According to PBEsol ΔSCF on r2SCAN+rVV10 geometries, a surface Mo atom (bonded to O and 10 Mo, and to O of the adsorbate; 1.1 Å below the adsorbate-free surface's top heavy atom) beside intact adsorbed HCOOH on 0.5 ML O(3-fold hollow)/Mo(110)-(2×1) (adsorbed at a surface density of 0.89 × 10¹⁴ per cm²) (remark: at best metastable, as a reacted form is lower) has a Mo 3d5/2 core-level binding energy (CLBE, Fermi-level reference, aligned to one measured peak) of 228.13 eV and a Mo 3d5/2 BE shift from the substrate signal of 0.24 eV.